First-principles data

pristine Co(0001), Ga atom (in C2H6Ga; bonded to 2 C, and to 3 Co of the surface) of the adsorbed product of the step GaMe3 → GaMe2* + Me*, adsorption density 1.19 nm⁻²
functional: r2SCAN on r2SCAN+rVV10 geometries
remark: the product may have lower forms
Bader charge of Ga (ground state): 0.82 e
Bader charge of Ga (with the core hole, counting its charge): 0.74 e
adsorbate's gain of Bader electrons with the core hole (which overstates the charge transfer): 0.99

Int2 (Ga(OH)$_{2}$(H$_{2}$O)-AsH$_{2}$ + HF, Ga–As cleavage, GaAs cluster model, aq.), 6 further explicit waters, etchant at 1 mol/L, a path on which the metal first binds the new group; at this point: with the bond whole and a new group other than water on the metal
functional: B3LYP-D4/C-PCM
Ga-As distance (bond to the leaving group): 2.799 Å
Ga-F distance (new bond): 1.859 Å
angle between the new bond and the bond to the leaving group: 83 degrees

amorphous In-Ga-Zn oxide (In:Ga:Zn = 2:3:1), Zn atom (bonded to 4 O; to 5 O without the defect; 2.21 Å from the defect) at an O vacancy (charge 0; the missing O was bonded to 2 Ga and 1 Zn; nearest metals Ga at 0.9 Å, Ga at 2.0 Å, Zn at 2.2 Å, Zn at 2.9 Å and Ga at 3.2 Å)
functional: HSE06 on r2SCAN geometries
remark: such values missed their lab check; a learned potential made the glass; includes a lasting rearrangement of the glass
quadrupole coupling C_Q of ⁶⁷Zn: 11.4 MHz

4H-SiC, O-Cl pair (O$_{i}$–Cl$_{C}$), 4H, q = +1, Cs symmetry
functional: PBEsol at r2SCAN's lattice
remark: the structure may be metastable in r2SCAN; may depend on the cell's size and k-points
mean distance from O to 2 Si neighbours (for the defect's O): 1.660 Å

α-cristobalite SiO$_{2}$(101) slab terminated by 4.9 single Si–OH groups per nm² of surface, etch step (*O)SiF3 + ClF3(g) → *OClF2 + SiF4(g) (ClF3 breaking the last Si-O back bond; once the site has reacted with 2 HF), simulation box with 1.63 nm² in-plane area
functional: HSE06-D3(BJ)//r2SCAN+rVV10
remark: r2SCAN+rVV10 missed its lab check on barriers; a higher saddle may lie on the way; a lower path may exist; the saddle covers only a later part of the step; the saddle covers only part of the step
reverse barrier (from the adsorbed products): 0.80 eV

Al$_{3}$Hf in I4/mmm, self-supporting film (orientation (112), thickness 0.94 nm), D0₂₂ structure, 4 atomic layers
functional: RPBE on rescaled r2SCAN geometries
density of states at the Fermi level: 0.454 states/(eV atom)

indium gallium oxide (amorphous, 3 In per 1 Ga), O atom (bonded to 4 In; 3.87 Å from the defect) at interstitial H (charge -1; as H on metal; nearest metals In at 2.0 Å, In at 2.1 Å, In at 2.1 Å, In at 2.4 Å and In at 4.0 Å)
functional: HSE06 on r2SCAN geometries
remark: such values missed their lab check; a learned potential made the glass; usually not the lowest form at this charge
quadrupole coupling C_Q of ¹⁷O: 1.59 MHz

the reaction CH3OH* → CH2OH* + H* on Mo(321) precovered with 2.7 CH2CHCH2 per nm², 1.11 nm² cell
functional: harmonic transition-state theory on RPBE//rev-vdW-DF2
remark: the layer rearranges into a higher form than its reference, and a lower one may exist
log10 of the backward rate constant in s⁻¹ (300 °C, per site at unit coverages): 1.4

otherwise H-terminated Si(110), band of the Si-H stretch of SiH bonded to three Si (4 modes per cell) beside the reacting site before the step GaCl3(g) → GaCl2* + Cl* (at two bonded surface atoms (bare Si and bare Si)), computational cell 1.3 nm² in area
functional: PBEsol
harmonic wavenumber (intensity-weighted mean): 2081 cm-1

GaF3(01-12) with one added GaF3 unit, reaction Ga(C2H5)2* + F* + Zn(C2H5)2(g) → Ga(C2H5)3* + ZnF(C2H5)(g) at the added Ga atom (originally bonded to 6 F), 2.01 nm² cell
functional: ωB97M-V//r2SCAN+rVV10
remark: not checked against measurements; a state may be metastable
reaction energy of the ligand's uptake: 0.53 eV

organosilicate glass (SiCOH) with CH3/Si = 1 (Si$_{22}$C$_{22}$O$_{33}$H$_{66}$ model), reaction Si-CH3 + H2S → Si-SH + CH4 of one molecule with one Si-CH3 bond, one bond selected for low E$_{product}$, r = 1.85 Å, θ(Si–C–X) = 111°/111°/112°, nearest neighbors of attacked Si: 2 O and 2 C, of leaving C: 3 H and 1 Si
functional: r2SCAN+rVV10
remark: barely checked against measurements; the glass is a bond-switching model; probably about 0.2 eV too low, to judge by coupled cluster on molecules
transition-state energy (relative to the free gas and the empty glass): 1.98 eV
activation barrier (from the molecule's lowest state beside the bond): 2.23 eV

indium zinc oxide (amorphous, 5 In per 1 Zn), O atom (neighbours In at 2.08 Å (which has 4 O), In at 2.22 Å (6 O), In at 2.35 Å (6 O), In at 2.35 Å (6 O); 3.2 Å from the defect) at an O vacancy holding one H (charge 0; as H on metal; the missing O was bonded to 3 In; nearest metals In at 2.1 Å, In at 2.1 Å, In at 2.2 Å, In at 3.1 Å and Zn at 3.5 Å)
functional: r2SCAN
remark: not checked against measurements; a learned potential made the glass; the structure isn't a minimum in HSE06; it may ionize in a larger cell; this form is never the stable one in HSE06
isotropic ¹⁷O hyperfine coupling: -42.7 MHz
principal ¹⁷O hyperfine value (smallest in size): -30.8 MHz
principal ¹⁷O hyperfine value (middle in size): -31.1 MHz
principal ¹⁷O hyperfine value (largest in size): -66.1 MHz

the reaction CH3CH2OH* → CH2CH2OH* + H* on Ru(0001) precovered with 2.9 CH2CHCH2 per nm², 1.02 nm² cell
functional: harmonic transition-state theory on RPBE//rev-vdW-DF2
remark: the reactant is unbound in this method, so this means little
log10 of the forward rate constant in s⁻¹ (200 °C): -1.4
log10 of the forward rate constant in s⁻¹ (300 °C): 0.9
log10 of the forward rate constant in s⁻¹ (400 °C): 2.5

indium zinc oxide (amorphous, 1 In per 3 Zn), Zn atom (bonded to 4 O; 3.93 Å from the defect) at an O vacancy holding two H (charge +2; as one H on metal and a hydroxyl; the missing O was bonded to 1 In and 3 Zn; nearest metals In at 1.9 Å, Zn at 2.2 Å, Zn at 2.2 Å, Zn at 2.3 Å and In at 3.3 Å)
functional: LAK on r2SCAN geometries
remark: such values missed their lab check; a learned potential made the glass
quadrupole coupling C_Q of ⁶⁷Zn: 16.5 MHz

solid In2(C5H9O2)2(C4H9)4 (C5H9O2 has SMILES [O-]CC1CCCO1, C4H9 has SMILES [CH2-]C(C)C), hypothetical P$\bar{1}$ molecular crystal with the packing of its Al counterpart, primitive cell with Z = 1
functional: rev-vdW-DF2
remark: this method missed its lab check on differences between like compounds; melting and decomposition are ignored; this method overstates metal-organics' vapor pressures, on average over tenfold; this functional's sublimation energies depend on the pseudopotentials
log10 of the vapor pressure in Pa (25 °C): -8.8
log10 of the vapor pressure in Pa (150 °C): -0.2
log10 of the vapor pressure in Pa (200 °C): 1.9
log10 of the vapor pressure in Pa (250 °C): 3.7
sublimation temperature at a vapor pressure of 1 Torr: 478 K

hydroxylated α-Al$_{2}$O$_{3}$(0001) with a bridging OH density of 15.3 nm⁻², band of the symmetric Si-C stretch of CH3 bonded to Si (one mode per cell) at the reacting site after the step O-H* + O-SiMe2(NMe2)* → (O)2SiMe2* + HNMe2 (earlier: SiMe2(NMe2)2 binds at O-H and loses NMe2 as HNMe2), computational cell 1.4 nm² in area
functional: r2SCAN+rVV10
remark: not checked against measurements; the product may have lower forms
infrared intensity (per cell, field normal to the surface): 0.4 km/mol

vacant O site in amorphous In–Si oxide (In:Si = 14:1), site-averaged
functional: r2SCAN + transition-state theory
remark: a learned potential made the glass; not checked against measurements; leaves out hops that are too fast for the theory, which lowers the mean
log10 of the lowest-barrier hop's rate per second (charge +2, the vacancy moves, at 100 °C): 4.3
log10 of the lowest-barrier hop's rate per second (charge +2, the vacancy moves, at 250 °C): 6.7
log10 of the lowest-barrier hop's rate per second (charge +2, the vacancy moves, at 400 °C): 8.0

Ni(CO) adsorbed at 5.7 CO nm⁻² precoverage on the Ni-terminated δ-Ni$_{2}$Si(100) surface (axes b<a<c), slab area 1.05 × 10⁻¹⁴ cm² per cell
functional: RPBE//rev-vdW-DF2
remark: the same calculation in rev-vdW-DF2 missed its lab check on clean surfaces
formation energy (against Ni(s), CH4(g), H2O(g) and H2(g)): 1.41 eV
change in adsorption energy from the clean surface (positive if weaker): 0.30 eV

clean (110)-oriented AlSb surface, neutral Te atom on Sb's site, slab model with a 1.61 nm² lateral cell
functional: rev-vdW-DF2//r2SCAN+rVV10
remark: r2SCAN+rVV10 missed its lab check; may include the trapping of the dopant's carrier; the reference's carrier lies at the surface, so it depends on that one's depth
segregation energy from the sixth atomic layer to the top atomic layer (negative if favourable): -0.63 eV
segregation energy from the sixth atomic layer to the second atomic layer (negative if favourable): -0.10 eV
segregation energy from the sixth atomic layer to the third atomic layer (negative if favourable): -0.25 eV
segregation energy from the sixth atomic layer to the fourth atomic layer (negative if favourable): -0.19 eV

tetragonal (P42/nmc) Hf$_{0.5}$Zr$_{0.5}$O$_{2}$ doped with La on 6.25% of the cation sites, with compensating vacancies on 1.56% and uncompensated vacancies on 3.12% of the O sites, no applied stress, one SQS realization with cell contents Hf$_{15}$Zr$_{15}$La$_{2}$O$_{61}$
functional: r2SCAN+rVV10
remark: this method missed its lab check; the tetragonal cell is distorted, and is tetragonal only on average
energy relative to the polar Pca21 phase: 13.5 meV per formula unit

(101)-oriented TiO$_{2}$/GeO$_{2}$ superlattice in the rutile structure, 3 cation planes alternating with 1, zero external stress, symmetry P21/c, a, b, c directions of undistorted rutile
functional: PBEsol
remark: not checked against measurements
lattice constant a: 4.550 Å
lattice constant b: 4.544 Å
lattice constant c: 2.940 Å
volume per formula unit: 30.39 Å³
largest deviation of a cell angle from 90°: 0.1 degrees

heavily Ca-doped ZnO (P6₃mc) at a doping level of 5.9×10²⁰ cm⁻³ (1.39% of Zn replaced), neutral dopants in a periodic supercell, undoped r2SCAN lattice parameters, without SOC
functional: r2SCAN
remark: not checked against measurements
dopant scattering potential for electrons (rms matrix element times cell volume, between states 0.40 Å⁻¹ apart and 0.54 eV from the band edge): 48 eV Å³

homogeneous gas reaction of Rh(CH$_{2}$CHCH$_{2}$)(CO)$_{2}$ with N$_{2}$O yielding RhO(CH$_{2}$CHCH$_{2}$)(CO)$_{2}$ and N$_{2}$ by transfer of an oxygen atom
functional: transition-state theory with Eckart tunneling on ωB97M-V//ωB97X-D3(BJ)
remark: this method missed its lab check on rates; part of the path wasn't followed, so the barrier may be higher; a far lower saddle may exist
log10 of the reaction probability per collision (100 °C, high-pressure limit): -29.3
log10 of the reaction probability per collision (200 °C, high-pressure limit): -23.9
log10 of the reaction probability per collision (300 °C, high-pressure limit): -20.3
log10 of the reaction probability per collision (400 °C, high-pressure limit): -17.8

zinc-blende BAs, Ti interstitial (Ti$_{i}$), most stable configuration on the diffusion path
functional: PBEsol
remark: not checked against measurements
relaxation volume (charge 0): 15.0 Å³